First-principles data

* RhRuNbSc(110) (F-43m), 11.2 Å thin film: LDA theoretical band-gap energy 0.00 eV
* K2RbI3 (P-3m1), neutral vacant I site (next to 3 K and 3 Rb), periodic cell with 24 atoms: WC (remark: doubtful: the moment doesn't fit the electron count, so bands are partly filled on this k-mesh) theoretical largest gap near EF 2.943 eV, theoretical electronic gap between occupied and empty levels 0.000 eV
* Al15Mg8Ge (C2): r²SCAN unit cell dimension a 5.929 Å, unit-cell edge length b 24.47 Å, c lattice constant 5.924 Å
* Y2RuNi (Fm-3m), (110) surface, 9.5 Å film: PBEsol E_vac − EF 3.49 eV
* Hg2Cd4SSe5 (R3), neutral vacant Hg site (site 2 of 2), periodic cell with 24 atoms: DD-PBE0 (remark: doubtful) theoretical largest gap near EF 0.563 eV, total spin magnetic moment of the cell 0.250 μ_B, maximum atom-resolved spin moment 0.039 μ_B
* InZnAgTi (P4mm): r²SCAN density of states N(E) averaged over approximately EF ± 0.2 eV 0.510 states/eV per atom, avg. Fermi velocity vF 4.272 10⁵ m/s
* Zr3PbSrO8 (Cm): PBEsol Voigt–Reuss–Hill shear modulus 42.12 GPa, Young's modulus (Voigt–Reuss–Hill average) 111.5 GPa, highest Γ-point phonon frequency of the simulation cell 631.6 1/cm, ΔE_mix vs. C2/m Sr2Zr3O8 and C2/m Pb2Zr3O8 -0.893 meV per atom, νH 0.324, longitudinal sound speed in the polycrystalline material 5.279 km s⁻¹
* CdI2-type palladium ditelluride, In on the Pd site, substitution level 1/9: PBEsol ΔE_sub 1.11 eV
* TaSc2Ba3O9 (P-3m1), neutral Ta on the Sc site, supercell size: 30 atoms, reference: pure elements: r2SCAN+SOC (remark: doubtful: it includes the strain energy of another functional's geometry) defect formation enthalpy ΔHf -3.92 eV
* Al4InP2As3 (Imm2): MACE-MPA-0+D3(BJ) (machine-learned potential) V/N 22.7 Å³/atom
* MgHg4SeTe4 (Imm2), (010) surface, 4.6 Å film: PBEsol theoretical minimum direct band gap 1.064 eV
* LaCa4(11-20) (R-3m), 5.7 Å thin film: vdW-DF-C09 (remark: doubtful: it includes the strain energy of another functional's geometry) surface energy σ 0.87 J/m^2
* Sc4AsSbBi2 (P2/m), S substituting for Sb, 1 in 4: r²SCAN unit cell dimension a 7.084 Å, unit-cell edge length b 4.083 Å, c lattice constant 7.165 Å, average distance from the dopant site to its 6 nearest neighbors 2.769 Å, volume change per atom -2.059 %
* Ag2KCs3Sb2 (Pm), neutral vacant Sb site (9-fold site), periodic cell with 32 atoms: r2SCAN+D3(BJ)-ATM total spin magnetic moment of the cell 1 μ_B, maximum atom-resolved spin moment 0.061 μ_B
* dirubidium chromium tetrachloride (Rb2CrCl4) (I4/mmm), (001) slab, 7.9 Å thin film: HSE06 (remark: doubtful) theoretical band-gap energy 0.84 eV
* CaSr8 (I4/mmm): r²SCAN density of states N(E) averaged over approximately EF ± 0.2 eV 1.238 states/eV per atom
* CoFrF3 (P6_3/mmc): r2SCAN+rVV10 maximum atom-resolved spin moment 2.669 μ_B
* AuPd5As (P4/mmm), neutral vacant Au site, supercell size: 28 atoms, reference: pure elements: r2SCAN+SOC (remark: doubtful: it includes the strain energy of another functional's geometry) defect formation enthalpy ΔHf 1.75 eV
* CrTi2HfC4 (C2/m): PBEsol density of states N(E) averaged over approximately EF ± 0.2 eV 0.434 states/eV per atom, spin polarization ratio near the Fermi energy 39.36 %, Voigt–Reuss–Hill shear modulus 175.6 GPa, Young's modulus (Voigt–Reuss–Hill average) 427.8 GPa, maximum atom-resolved spin moment 1.093 μ_B, νH 0.218
* Nb2Ta3Hf2C7 (I4mm), N on the C site (site 6 of 7), 14.3% N-doped: r2SCAN+SOC density of states N(E) averaged over approximately EF ± 0.4 eV 0.286 states/eV per atom
* Zn7Ag5La(100) (C2), 13.7 Å thin film: LDA density of states N(E) averaged over approximately EF ± 0.2 eV 0.482 states/eV per atom
* Ti3Pb2O8 (C2/m): optPBE-vdW harmonic mean of the directional hole effective masses 0.748 m_e
* LuAg5 (C2/m): r2SCAN+D3(BJ)+SOC density of states N(E) averaged over approximately EF ± 0.4 eV 0.383 states/eV per atom
* Al2CoHf(001) (Cmcm), 16.5 Å thin film: LDA (remark: doubtful: it includes the strain energy of another functional's geometry) surface energy σ 2.29 J/m^2